Interstitial Ge in ZrB2 [P6/mmm] was studied in r2SCAN meta-GGA (remark: not checked against measurements; may not be converged with the cell's size; it pushes an atom of B off its site), where its dissolution energy of Ge, referenced to bulk Ge equals 8.60 eV.

A silver dopant on a silicon site in iridium monosilicide [#62] was studied in optB86b-vdW on r2SCAN geometries (remark: not checked against measurements), where its heat of solution of silver (references: bulk Ag and bulk Si) equals 3.37 eV.